Simulation summary

Calculations on gaseous W(OH) (name: hydroxotungsten) with ωB97M-V//ωB97X-D3(BJ) (remark: a ground state's spin is unsure) yield a tungsten 6s content of the orbital vacated by vertical electron removal of 85 %, a tungsten 5d content of the orbital vacated by vertical electron removal of 12 % and a r_rms of the orbital vacated on vertical ionisation of 1.9 Å.